We ran r2SCAN+rVV10 on the reaction O-H* + Ta(NtBu)(NMe2)3 → O-Ta(NtBu)(NMe2)2* + HNMe2 (first ligand exchange) on hydroxylated α-phase Al$_2$O$_3$(0001) at 15.3 bridging OH per nm² (1.37 nm² supercell) (remark: not checked against measurements) and found that its reactant adsorption energy (negative if bound) is -1.12 eV, its reaction energy from separated reactants to separated products at the most favorable site found is -1.93 eV and its reaction energy ΔE$_r$ before product desorption, referenced to the separated reactants is -0.36 eV. When Al(iPr-amd)(CH3)2 adsorbed on Al/Cu-terminated η2-CuAl(001) (axes b < c < a) (iPr-amd: N,N'-diisopropylacetamidinate) is calculated with rev-vdW-DF2, the vibrational zero-point energy change accompanying adsorption is 0.01 eV, the adsorbate net charge from Bader charge analysis is -1.67 e, the adsorption-induced work function shift Δφ for a surface area of 1.48 nm² per adsorbate is -0.28 eV and the wavenumber of the stiffest harmonic adsorbate mode is 3066 cm⁻¹. We ran r2SCAN on r2SCAN+rVV10 geometries on an O atom (bonded to Mo, and to Hf of the surface; one of 2 alike) of intact adsorbed MoO2Cl2 on amorphous HfO2 with 6.7 F per nm² (coverage 0.84 per nm²) (remark: one small patch, and a learned potential made the glass; the surface is metastable, as it has a lower form; at best metastable, as a reacted form is lower; less sure, as electrons probably drifted into a level that the hole pulls down) and found that its net Bader charge of the core-ionized oxygen atom, core-hole charge included is -0.58 e and its Bader electrons gained by the adsorbate upon core-hole creation (overestimates the charge transfer) is 0.32. When a Ga atom (bonded to 5 O; 2.77 Å from the defect) at interstitial H (charge +1; as a hydroxyl; nearest metals Ga at 2.4 Å, Ga at 2.4 Å, Ga at 2.8 Å, Zn at 3.0 Å and Ga at 3.1 Å) in non-crystalline In–Ga–Zn oxide with [In]:[Ga]:[Zn] = 1:4:1 is calculated with LAK on r2SCAN geometries (remark: such values missed their lab check; a learned potential made the glass), the ⁷¹Ga quadrupolar coupling constant C_Q is 18.0 MHz.